- Y3Ru4Al12 [P63/mmc], (10-11) surface, ending in Al (out of 4 Al) over 2 Al, Al, YAl, 2 Al, 4 Ru, 2 Al, YAl, Al, 2 Al, 4 Al and Al: r²SCAN work function 4.20 eV
- SnTi₃O₈ [Immm], (001) facet, outermost layer 2 O, subsurface Ti₃SnO₄, from the bulk band edges: HSE06 ionization energy 8.09 eV
- Ag₃AsSe₃ [R3c], (112̄0) facet, outermost layer Ag, subsurface AgSe, from the bulk band edges: HSE06 electron affinity 3.60 eV
- W₂O₁₁P₂ [Pnma], Oᵢ defect: HSE06 transition level above valence band (+2/+1) 1.05 eV, transition level below conduction band (+2/+1) 2.91 eV, transition level above valence band (+1/0) 2.21 eV, transition level below conduction band (+1/0) 1.75 eV, transition level above valence band (0/-2) 3.44 eV, transition level below conduction band (0/-2) 0.52 eV
- CaBa₂F₆ [Immm], Vac_F defect, site multiplicity 4, Wyckoff letter h, frac. coords 0 0.28 0.5: r2SCAN with HSE06 band edges (remark: further charges may be stable) emission width at 300 K (hole capture at charge 0) 0.72 eV
- Pd₀.₅Ir₀.₅Si [Pnma], random alloy: r²SCAN formation energy -0.67 eV/atom
- Ta₂Ge [Pnma], dilute Y solute: r²SCAN (remark: it replaces Ta; with a chemical potential of -0.15 eV for the replaced atom) heat of solution from its element -0.56 eV
- diamond-cubic Si, migration of the N_Si–Vac_Si pair, neutral charge state, unpaired electrons: 1: CCSD(T) embedded in RPA+ (remark: The program warned of excitonic_instability at the lowest form or on the highest hop, so an electronic state may not be the lowest; The program warned of gap_may_close and lost_moment; The region's orbitals weren't clearly set apart from the rest in both structures, so the two regions may not be alike; this method missed its lab check) migration barrier (in all three dimensions) 3.54 eV
- PtPr [Cmcm], (110) facet, outermost layer Pr, subsurface Pt: r²SCAN surface energy 1.22 J/m2
- orthorhombic FeCaO₃: r²SCAN nearest neighbours (Fe–O) 1.90 Å, nearest neighbours (Ca–O) 2.35 Å
- In₂Ra₂O₅ [Ima2], N_O defect, Wyckoff site 4b, x = 0.25, y = 0.65, z = 0.34, growth conditions minimizing the defect formation energy: r2SCAN with HSE06 band edges formation energy with Fermi level in mid gap 2.63 eV
- SnCa₂O₄ [Pbam], (010) facet, outermost layer O, subsurface Ca: r²SCAN empty surface states below conduction bottom 0.13 eV, tensile surface stress averaged over directions -0.6 N/m